First-principles data

With HISS, we obtain for a near-interface N dangling bond back-bonded to two Si for Si3N4 on polar GaN faces (2.7 Å into the amorphous Si3N4 from interface 1, the Ga face, (0001), of GaN against Si3N4, total charge 0, reaction: N-H + H′2 → N-H′ + HH′) (remark: one path at one site in one model; the bonds that change differ from those named; an end point may not be fully relaxed; the path dips below its start; not checked against measurements) a reactant-state energy measured from the neutral passivated site and a gas-phase H2 molecule at infinite separation of 1.93 eV.